With r2SCAN+rVV10, we obtain for a free-standing (111) film of 5 cation layers cut from polar orthorhombic (Pca21) Hf0.5Zr0.5O2 (polar axis c, Hf and Zr in alternate planes, with 1 × (O added as a peroxide) on each face per 45 Å² cell) (remark: the same calculation in HSE06 missed its lab check; the k-mesh can miss a band edge) a bulk-referenced ionization potential of the positively polarized surface of 6.51 eV and an ionisation potential from the bulk valence band maximum at the negatively polarised face of 8.39 eV.